First-principles data

[r2SCAN meta-GGA] GaAl7N8 [Cm], Ti on Ga's site, an ordered alloy: shortest Ti–N bond length, q = +1 = 1.93 Å, Ti displacement from the ideal lattice site, charge state +1 = 0.04 Å, shortest Ti–N bond length, q = 0 = 1.98 Å, Ti displacement from the ideal lattice site, charge state 0 = 0.12 Å, shortest Ti–N bond length, q = -1 = 2.06 Å, Ti displacement from the ideal lattice site, charge state -1 = 0.26 Å
[r2SCAN meta-GGA] InAl7N8 [Cm], Ti on In's site, an ordered alloy (remark: this charge state isn't settled): shortest Ti–N bond length, q = 0 = 1.97 Å, Ti displacement from the ideal lattice site, charge state 0 = 0.06 Å
[HSE06 hybrid DFT] YAl3N4 [Cm], substitutional titanium impurity at the yttrium site, atomically ordered alloy: shortest Ti–N bond length, q = +1 = 1.86 Å, Ti displacement from the ideal lattice site, charge state +1 = 0.02 Å, shortest Ti–N bond length, q = 0 = 1.96 Å, Ti displacement from the ideal lattice site, charge state 0 = 0.01 Å
[HSE06 hybrid DFT] alpha-Si3N4 [P31c], interstitial Ti (remark: this charge state isn't settled): shortest Ti–N bond length, q = +3 = 2.21 Å, shortest Ti–N bond length, q = +2 = 2.37 Å, shortest Ti–N bond length, q = +1 = 2.40 Å, shortest Ti–N bond length, q = 0 = 2.38 Å, shortest Ti–N bond length, q = -3 = 2.20 Å
[HSE06 hybrid DFT] ordered Sc0.125Al0.875N [Cm], substitutional titanium impurity at the aluminum site, alloy with ordered site occupancy, 2a crystallographic site with 4 adjacent nitrogen atoms, 1.91 Å away on average: shortest Ti–N bond length, q = +1 = 1.88 Å, Ti displacement from the ideal lattice site, charge state +1 = 0.04 Å, shortest Ti–N bond length, q = 0 = 1.97 Å, Ti displacement from the ideal lattice site, charge state 0 = 0.15 Å, shortest Ti–N bond length, q = -1 = 2.01 Å, Ti displacement from the ideal lattice site, charge state -1 = 0.20 Å
[r2SCAN meta-GGA] aluminium nitride, interstitial titanium atom: shortest Ti–N bond length, q = +4 = 1.83 Å, shortest Ti–N bond length, q = +3 = 1.85 Å, shortest Ti–N bond length, q = +2 = 2.01 Å, shortest Ti–N bond length, q = +1 = 2.12 Å, shortest Ti–N bond length, q = 0 = 2.15 Å
[DD-RSH-CAM] silicon carbodiimide nitride [Aea2], substitutional titanium impurity at the silicon site (remark: this charge state isn't settled): shortest Ti–N bond length, q = -2 = 2.08 Å, Ti displacement from the ideal lattice site, charge state -2 = 0.39 Å